First-principles data

| Compound | System | Functional | Remark | ⟨Z*_aa⟩ of Zr [e] | avg. Zr Born effective charge (BEC, bb component) [e] | Average c-axis Born charge of zirconium [e] | ⟨Z*_aa⟩ of O [e] | avg. O Born effective charge (BEC, bb component) [e] | Average c-axis Born charge of oxygen [e] |
|---|---|---|---|---|---|---|---|---|---|
| SrZrO3 perovskite with 2 Y on Sr sites and 1 strontium vacancy per 8 f.u. | lowest-energy ordering sampled, stress-free Pm structure, pseudocubic axes labeled so that a ≤ b ≤ c | PBEsol on r²SCAN+rVV10 geometries | not checked against measurements | 5.65 | 5.82 | 5.92 | -2.71 | -2.75 | -2.81 |